First-principles data

When the (001) surface of Ba3Zr2Se7 [I4/mmm] (ending in Se over Ba, from the bulk band edges) is calculated with r2SCAN+rVV10, the electron affinity (EA) is 3.89 eV. We ran r2SCAN with HSE06 band edges on a vacant O site in Y2WO6 [#19] (4a site at (0.08, 0.84, 0.03)) (remark: further charges may be stable) and found that its unpaired electron count at charge +2 is 0.00, its unpaired electron count at charge +1 is 1 and its unpaired electron count at charge 0 is 2. We ran r2SCAN with HSE06 band edges on Li on Zn's site in Zn3BeSe4 [I-42m] (site 2a at 0 0 0, in the growth that favours it most) and found that its formation energy ΔE_f with the Fermi level at the center of the bandgap is -0.32 eV. We ran r2SCAN with HSE06 band edges on substitutional Ga in lonsdaleite Ge (in the growth environment that most promotes this defect) and found that its formation energy ΔE_f with the Fermi level at the center of the bandgap is -0.21 eV. We ran r2SCAN+rVV10 on an isolated Cu impurity in mitrofanovite Pt3Te4 [#166] (remark: it replaces Pt) and found that its solution enthalpy at the solid solubility limit is 0.95 eV and its volume change is -1.7 Å³ per solute atom. We ran r2SCAN+rVV10 on a SrCoSi(0 0 1) slab [#129] (Sr termination above Si) and found that its E_cleav is 55.5 meV/Å^2 and its directionally averaged tensile surface stress is 0.0 N/m. When the complex formed by a C-on-Si substitution and the O interstitial in beta-Si3N4 is calculated with HSE06 (remark: C_Si–O_i can rearrange into a lower defect), the metastable double acceptor level (-1/-2) above E_v is 2.19 eV, the metastable double acceptor level (-1/-2) below E_c is 3.58 eV, the metastable triple acceptor level (-2/-3) above E_v is 5.60 eV and the metastable triple acceptor level (-2/-3) below E_c is 0.17 eV. When an Al-on-Zr substitution in zircon-type ZrSiO4 is calculated with r2SCAN with HSE06 band edges, the unpaired electron count at charge +1 is 0.00, the unpaired electron count at charge 0 is 1 and the unpaired electron count at charge -1 is 0.00. We ran HSE06 on S vacancy in GeS2 [P42/nmc] and found that its acceptor level (0/-1) above E_v is 1.61 eV and its acceptor level (0/-1) below E_c is 0.65 eV. We ran r2SCAN on a small hole polaron in MgB9N [#166] (remark: no self-trapped carrier was found) and found that its energy gain of the trapped state over the delocalized state is 0.00 eV. We ran r2SCAN on the (01-15) surface of Ba2MgB6O12 [R-3] (ending in 2 O over O) and found that its outward relaxation of surface O atoms relative to the slab center is -0.23 Å. When Mg on Y's site in cubic Y2O3 [Ia-3] (site 24d at 0.28 0 0.25) is calculated with DD-RSH-CAM (remark: further charges may be stable), the 0–0 transition energy for electron capture starting from charge state 0 is 4.74 eV, the Franck–Condon relaxation energy on electron trapping by the 0 charge state is 1.49 eV, the average phonon energy ⟨ħω⟩ for electron trapping at a defect of charge 0 is 48 meV, the lower bound on the HR factor for electron capture at charge 0 is 30.9, the classical barrier for nonradiative electron capture in the 0 charge state is 1.78 eV and the E_em (radiative e⁻ capture, initial charge 0) is 3.25 eV.